DFT results

Task: estimate the transition-state theory on r²SCAN+rVV10 result for the reaction O-H* + Ru(tmm)(CO)3 → O-Ru(CO)3(tmm·H)* (Ru(tmm)(CO)3 = tricarbonyl(trimethylenemethane)ruthenium) at a full inhibitor layer of (dimethylamino)dimethyl(octyl)silane (bound by SiMe2(nOct)(NMe2) + H* → SiC10H23* + C2H7N; 0.7 per nm²) on model SiOCH: methylated a-SiO2, 2.8 Si-CH3 nm⁻², 1.4 OH nm⁻² (1.45 nm² slab cell, gas phase at 10 Pa) (remark: not checked against measurements; one patch of a glass that a learned potential made; the product can fall back, so it assumes a further step that takes 1 s; the slab may have a lower form; with estimated vibrations).
Answer: log10 of the net rate per site in s⁻¹ at 150 °C, for this reaction in the absence of competing ones -30.1, log10 of the net rate per site in s⁻¹ at 250 °C, for this reaction in the absence of competing ones -27.0 and log10 of the net rate per site in s⁻¹ at 350 °C, for this reaction in the absence of competing ones -24.9